Simulation summary

At the HSE06 hybrid DFT level, Sr$_{3}$Cr$_{2}$Ge$_{3}$O$_{12}$ garnet shows a computed minimum direct energy gap of 4.88 eV.

According to r2SCAN meta-GGA, Be$_{3}$Hf$_{2}$O$_{7}$ (beryllium hafnium oxide) (P$\bar{4}$2$_{1}$m) has a net magnetization of 0.00 μB per atom.

According to r2SCAN+rVV10, ScInSnS3 (P21/m) has a net magnetization of 0.00 μB per atom.

At the r2SCAN+rVV10 level, Cs$_{3}$Sr$_{2}$Ta$_{3}$O$_{10}$ (cesium strontium tantalum oxide) (I4/m) shows a net magnetization of 0.00 μB per atom.

According to r2SCAN meta-GGA, intermetallic MgZrCo$_{4}$ (F$\bar{4}$3m) has a mass per unit volume of 7.20 g/cc, a signed distance to the hull of all other phases (positive above) of 7 meV/atom, a cohesive energy of the solid of 4.53 eV per atom and a total DOS at the Fermi energy of 1.24 per eV per atom.

According to r2SCAN meta-GGA, MoRe4C3 (P-6m2) has a bulk elastic modulus of 410 GPa.

According to r2SCAN meta-GGA, the (010) surface of Pt3Si (Pnma) has a surface energy per unit area of 1.66 J/m^2.

According to r2SCAN meta-GGA, Sc4MgCu4Zn (P4/m) has a mass per unit volume of 5.09 g/cc, a signed distance to the hull of all other phases (positive above) of 24 meV/atom, a cohesive energy of the solid of 3.74 eV per atom and a total DOS at the Fermi energy of 0.55 per eV per atom.

At the r2SCAN meta-GGA level, CsZr3Se6 (Cm) shows an elastic shear modulus of 13 GPa and a Young modulus of 33 GPa.

According to r2SCAN meta-GGA, Sc$_{3}$Ti$_{4}$WN$_{8}$ (scandium titanium tungsten nitride) (I4/mmm) has an elastic shear modulus of 185 GPa and a Young modulus of 454 GPa.

According to r2SCAN meta-GGA, Hf3TaWSi3N (P-31m) has a mass per unit volume of 12.28 g/cc, a signed distance to the hull of all other phases (positive above) of -16 meV/atom, a cohesive energy of the solid of 6.99 eV per atom and a total DOS at the Fermi energy of 0.51 per eV per atom.

At the r2SCAN+rVV10 level, a Cd$_{6}$Si$_{2}$As$_{5}$I$_{5}$(001) slab (C2) shows a surface energy per unit area of 0.28 J/m^2.

According to r2SCAN meta-GGA, the (114) face of Mg$_{4}$Ni$_{3}$O$_{8}$ (magnesium nickel oxide) (I4/mmm) (remark: may be polar) has a surface energy per unit area of 1.80 J/m^2.

At the GGA-PBEsol level, Cu$_{i}$ in uranium diboride (UB$_{2}$) (P6/mmm) shows a change in total magnetic moment of the cell on adding one Cu atom of 0.00 μ_B.

At the HSEsol level, chalcopyrite zinc tin diphosphide (I$\bar{4}$2d) shows a computed minimum direct energy gap of 1.74 eV, a mass per unit volume of 4.61 g/cc and a signed distance to the hull of all other phases (positive above) of -15 meV/atom. Experimentally, it has a band gap of 1.45 eV (chalcopyrite) and a density of 4.52 g/cm³ (chalcopyrite, 298 K, X-ray).

At the HSE06 hybrid DFT level, CdZn$_{2}$Be$_{2}$S$_{5}$ (cadmium zinc beryllium sulfide) (P2$_{1}$) shows a computed minimum direct energy gap of 3.98 eV.

According to r2SCAN+rVV10, CsAl$_{3}$Sb$_{2}$Te$_{2}$ (C2/c) (remark: with spin-orbit coupling) has a signed distance to the hull of all other phases (positive above) of 41 meV/atom.

At the r2SCAN meta-GGA level, a tetragonal iron hemiboride(312) slab shows a surface energy per unit area of 2.73 J/m^2.

According to r2SCAN+U, Ca$_{7}$Cu$_{16}$PdO$_{32}$ (calcium copper palladium oxide) (P2) (remark: the magnetic order is undecided) has a net magnetization of 0.02 μB per atom.

According to r2SCAN+rVV10, Mg$_{3}$Si$_{4}$O$_{10}$F$_{2}$ (Cc) has a net magnetization of 0.00 μB per atom.

At the HSE06 hybrid DFT level, Rb$_{5}$Ti$_{4}$O$_{6}$F$_{9}$ (P$\bar{3}$m1) shows a computed VBM–CBM gap of 4.41 eV.

According to r2SCAN meta-GGA, ordered Sn$_{0.5}$Ge$_{0.5}$O$_{2}$ (Pbcn) has an elastic shear modulus of 118 GPa and a Young modulus of 302 GPa.

According to HSEsol, Mg$_{4}$Cd$_{4}$Zn$_{7}$GeSe$_{16}$ (P1) has a net magnetization of 0.00 μB per atom.

According to r2SCAN meta-GGA, Ba$_{3}$Nb$_{2}$O$_{6}$N (I4/mmm) has a mass per unit volume of 6.46 g/cc, a cohesive energy of the solid of 6.24 eV per atom and a total DOS at the Fermi energy of 0.18 per eV per atom.

At the r2SCAN meta-GGA level, TiNbO$_{3}$(PO$_{4}$) (Pc) shows a bulk elastic modulus of 132 GPa.

According to r2SCAN+U+rVV10, a trippkeite copper(II) metaarsenite(310) slab has a surface energy per unit area of 0.37 J/m^2.

According to r2SCAN meta-GGA, the (102) face of Pd$_{3}$B$_{2}$ (palladium boride) (Pbcn) has a surface energy per unit area of 1.36 J/m^2.

According to r2SCAN meta-GGA, ThAgAsO (P4/mmm) has a net magnetization of 0.00 μB per atom.

According to r2SCAN meta-GGA, HfVOs (Imma) has a bulk elastic modulus of 230 GPa.

According to r2SCAN meta-GGA, Ta4Ni17Te4 (P4mm) has a mass per unit volume of 10.28 g/cc, a signed distance to the hull of all other phases (positive above) of 13 meV/atom, a cohesive energy of the solid of 5.07 eV per atom and a total DOS at the Fermi energy of 0.45 per eV per atom.

At the r2SCAN meta-GGA level, intermetallic WNiPt (Imm2) shows an elastic shear modulus of 126 GPa and a Young modulus of 331 GPa.

At the r2SCAN meta-GGA level, the (310) face of copper divanadate (Cu$_{2}$V$_{2}$O$_{7}$) (Fdd2) (remark: perhaps lowered by a distortion) shows a surface energy per unit area of 0.57 J/m^2.